wurtzite AlN in #186, point defect Ca_Al, spin-polarized, total moment 1 μB at charge state 0 and 0 μB at charge state -1; HSE06 hybrid DFT (remark: such values missed their lab check); E_rel (q = 0, from the q = -1 geometry) 0.66 eV; Huang-Rhys parameter for charge state 0, from the relaxed geometry of charge state -1 12; effective phonon energy ħΩ in charge state 0, along the 0/-1 configuration coordinate 46 meV; E_rel (q = -1, from the q = 0 geometry) 0.83 eV; Huang-Rhys parameter for charge state -1, from the relaxed geometry of charge state 0 14; effective phonon energy ħΩ in charge state -1, along the 0/-1 configuration coordinate 50 meV
β-Si3N4 in P63/m, Sb on Si's site, net spin 1 μB at charge 0 and 0 μB at charge -1, in a metastable form at charge -1; r2SCAN meta-GGA (remark: one charge is never the lowest (negative U); such values missed their lab check); E_rel (q = 0, from the q = -1 geometry) 1.09 eV; Huang-Rhys parameter for charge state 0, from the relaxed geometry of charge state -1 31; effective phonon energy ħΩ in charge state 0, along the 0/-1 configuration coordinate 30 meV; E_rel (q = -1, from the q = 0 geometry) 1.11 eV; Huang-Rhys parameter for charge state -1, from the relaxed geometry of charge state 0 26; effective phonon energy ħΩ in charge state -1, along the 0/-1 configuration coordinate 37 meV
diamond cubic Si in Fd-3m, Se on Si's site next to interstitial O, net spin 1 μB at charge +1 and 0 μB at charge 0; HISS (remark: such values missed their lab check); E_rel (q = +1, from the q = 0 geometry) 0.05 eV; Huang-Rhys parameter for charge state +1, from the relaxed geometry of charge state 0 2.7; effective phonon energy ħΩ in charge state +1, along the +1/0 configuration coordinate 18 meV; E_rel (q = 0, from the q = +1 geometry) 0.05 eV; Huang-Rhys parameter for charge state 0, from the relaxed geometry of charge state +1 4.6; effective phonon energy ħΩ in charge state 0, along the +1/0 configuration coordinate 11 meV
alpha-quartz SiO2 in P3221, P on Si's site next to a vacancy of O, net spin 0 μB at charge +1 and 1 μB at charge 0, in a metastable form at charge 0; r2SCAN meta-GGA (remark: such values missed their lab check); E_rel (q = +1, from the q = 0 geometry) 2.08 eV
wurtzite GaN in #186, point defect Ru_Ga, spin magnetic moments of 1 and 2 μB in charge states 0 and -1, respectively, metastable in charge state -1; HISS (remark: a lower electronic state was found; such values missed their lab check); E_rel (q = 0, from the q = -1 geometry) 0.71 eV; Huang-Rhys parameter for charge state 0, from the relaxed geometry of charge state -1 13; effective phonon energy ħΩ in charge state 0, along the 0/-1 configuration coordinate 51 meV; E_rel (q = -1, from the q = 0 geometry) 0.72 eV; Huang-Rhys parameter for charge state -1, from the relaxed geometry of charge state 0 13; effective phonon energy ħΩ in charge state -1, along the 0/-1 configuration coordinate 48 meV
InGaZnO4 in P2/m, Sn on Ga's site next to a vacancy of O, with its cations ordered, on the O site with 2 Ga + 2 Zn neighbours at a mean 1.99 Å, net spin 1 μB at charge +2 and 0 μB at charge +1; r2SCAN meta-GGA (remark: one charge is never the lowest (negative U); the pair isn't bound at some charges; from an extrapolated curve; such values missed their lab check); E_rel (q = +2, from the q = +1 geometry) 0.79 eV; Huang-Rhys parameter for charge state +2, from the relaxed geometry of charge state +1 32
beta-Ga2O3, point defect Te_O, 3-fold Ga-coordinated O site, mean distance 1.91 Å, total magnetic moment 0 μB for q = +4 and 1 μB for q = +3; r2SCAN meta-GGA (remark: the same atoms are lower as another defect; a lower electronic state was found; one charge is never the lowest (negative U); such values missed their lab check); E_rel (q = +4, from the q = +3 geometry) 1.59 eV
zinc-blende SiGe, F_i-V_Si complex, alloy with ordered site occupancy, spin-only moment 0 μ_B at charge state +1, 1 μ_B at charge state 0; r2SCAN meta-GGA (remark: the same atoms are lower as another defect; such values missed their lab check); E_rel (q = +1, from the q = 0 geometry) 0.12 eV; Huang-Rhys parameter for charge state +1, from the relaxed geometry of charge state 0 11; effective phonon energy ħΩ in charge state +1, along the +1/0 configuration coordinate 12 meV; E_rel (q = 0, from the q = +1 geometry) 0.11 eV; Huang-Rhys parameter for charge state 0, from the relaxed geometry of charge state +1 9.3; effective phonon energy ħΩ in charge state 0, along the +1/0 configuration coordinate 11 meV
4H-SiC, V_Si-F_C complex, hk pair with h on the Si sublattice and k on the C sublattice, net magnetic moment 1 μB when the charge is +2 and 2 μB when it is +1; DD-r2SCAN (remark: may be a broken-symmetry spin state; such values missed their lab check); E_rel (q = +2, from the q = +1 geometry) 0.28 eV; Huang-Rhys parameter for charge state +2, from the relaxed geometry of charge state +1 4.2; effective phonon energy ħΩ in charge state +2, along the +2/+1 configuration coordinate 54 meV; E_rel (q = +1, from the q = +2 geometry) 0.28 eV; Huang-Rhys parameter for charge state +1, from the relaxed geometry of charge state +2 4.2; effective phonon energy ħΩ in charge state +1, along the +2/+1 configuration coordinate 54 meV
alpha-Al2O3, point defect Sb_Al, spin-polarized, total moment 1 μB at charge state -1 and 0 μB at charge state -2; r2SCAN meta-GGA (remark: such values missed their lab check); E_rel (q = -1, from the q = -2 geometry) 1.53 eV; Huang-Rhys parameter for charge state -1, from the relaxed geometry of charge state -2 33; effective phonon energy ħΩ in charge state -1, along the -1/-2 configuration coordinate 39 meV; E_rel (q = -2, from the q = -1 geometry) 1.46 eV; Huang-Rhys parameter for charge state -2, from the relaxed geometry of charge state -1 30; effective phonon energy ħΩ in charge state -2, along the -1/-2 configuration coordinate 41 meV
monoclinic HfO2 in #14, point defect B_i, spin magnetic moments of 0 and 1 μB in charge states +3 and +2, respectively, metastable in charge state +2; r2SCAN meta-GGA (remark: one charge is never the lowest (negative U); such values missed their lab check); E_rel (q = +3, from the q = +2 geometry) 1.02 eV; Huang-Rhys parameter for charge state +3, from the relaxed geometry of charge state +2 29; effective phonon energy ħΩ in charge state +3, along the +3/+2 configuration coordinate 28 meV; effective phonon energy ħΩ in charge state +2, along the +3/+2 configuration coordinate 23 meV
bixbyite In2O3 in Ia-3, vacancy of O next to a vacancy of O, net spin 1 μB at charge +3 and 0 μB at charge +2, in a metastable form at charge +3; HISS (remark: one charge is never the lowest (negative U); the pair isn't bound at some charges; such values missed their lab check); E_rel (q = +3, from the q = +2 geometry) 0.83 eV; Huang-Rhys parameter for charge state +3, from the relaxed geometry of charge state +2 30; effective phonon energy ħΩ in charge state +3, along the +3/+2 configuration coordinate 22 meV; E_rel (q = +2, from the q = +3 geometry) 0.73 eV; Huang-Rhys parameter for charge state +2, from the relaxed geometry of charge state +3 27; effective phonon energy ħΩ in charge state +2, along the +3/+2 configuration coordinate 21 meV
diamond-cubic Ge in Fd-3m, Hg on Ge's site, net spin 1 μB at charge -1 and 0 μB at charge -2; r2SCAN meta-GGA (remark: depends on the cell's size; such values missed their lab check); E_rel (q = -1, from the q = -2 geometry) 0.02 eV; Huang-Rhys parameter for charge state -1, from the relaxed geometry of charge state -2 1.7; effective phonon energy ħΩ in charge state -1, along the -1/-2 configuration coordinate 14 meV; E_rel (q = -2, from the q = -1 geometry) 0.03 eV; Huang-Rhys parameter for charge state -2, from the relaxed geometry of charge state -1 2.1; effective phonon energy ħΩ in charge state -2, along the -1/-2 configuration coordinate 15 meV
monoclinic ZrO2, point defect Ru_Zr, spin-polarized, total moment 2 μB at charge state 0 and 1 μB at charge state -1; HSE06 hybrid DFT (remark: such values missed their lab check); E_rel (q = 0, from the q = -1 geometry) 0.83 eV; Huang-Rhys parameter for charge state 0, from the relaxed geometry of charge state -1 14; effective phonon energy ħΩ in charge state 0, along the 0/-1 configuration coordinate 50 meV; E_rel (q = -1, from the q = 0 geometry) 0.86 eV; Huang-Rhys parameter for charge state -1, from the relaxed geometry of charge state 0 15; effective phonon energy ħΩ in charge state -1, along the 0/-1 configuration coordinate 50 meV